DFT results

Formula & Symmetry & Case & Method & Remark & Surface energy γ [J/m2] & experimental value \\
\hline
WC-type NbN & - & (11$\bar{2}$0) slab, 5.8-Å-thick slab & MACE-MPA-0 (machine-learned potential) & - & 2.38 & - \\
TiPtSi$_2$ & #31 & (100) slab, 6.0-Å-thick slab & PBEsol & - & 1.34 & - \\
Cd$_2$ZnSSe$_2$ & #119 & (100) slab, 4.2-Å-thick slab & r²SCAN+D3(BJ) & - & 0.46 & - \\
C14 YOs$_2$ & #194 & (10$\bar{1}$0) slab, 9.1-Å-thick slab & MACE-MPA-0 (machine-learned potential) & - & 1.84 & - \\
CdSb & #61 & (001) slab, 4.3-Å-thick slab & WC & - & 0.42 & - \\
ScInN2 & C2/m & (010) surface, 4.8 Å film & PET-MAD-S 1.6 (machine-learned potential) & - & 2.56 & - \\
TiW & Cmmm & (010) surface, 6.8 Å film & PET-MAD-S 1.6 (machine-learned potential) & - & 2.72 & - \\
PtPdSi & #119 & (100) slab, 4.0-Å-thick slab & r2SCAN & doubtful: it includes the strain energy of another functional's geometry & 1.45 & - \\
chalcopyrite CuGaSe$_2$ & - & (110) slab, 5.9-Å-thick slab & r2SCAN & doubtful: it includes the strain energy of another functional's geometry & 0.41 & - \\
TiAs & #194 & (11$\bar{2}$0) slab, 3.6-Å-thick slab & PBEsol & - & 1.18 & - \\
rutile GeO2 & P42/mnm & (100) surface, 11.1 Å film & PBEsol & - & 1.05 & - \\
rutile VO$_2$ & - & (100) slab, 11.3-Å-thick slab & PET-OMat-S (machine-learned potential) & - & 1.02 & - \\
ordered AlP$_{0.5}$As$_{0.5}$ & #31 & (100) slab, 3.9-Å-thick slab & PBEsol & - & 0.73 & - \\
ordered Sc$_{0.6}$Ga$_{0.4}$N & #139 & (110) slab, 6.6-Å-thick slab & PBE & doubtful: it includes the strain energy of another functional's geometry & 0.99 & - \\
PtNi$_2$Si$_6$ & #164 & (11$\bar{2}$0) slab, 7.9-Å-thick slab & PBE & - & 0.97 & - \\
rutile TiO$_2$ & #136 & (100) slab, 13.9-Å-thick slab & PBE & - & 0.60 & TiO2 (rutile, P42/mnm): mean surface energy = 2.2 J/m² (surface enthalpy) \\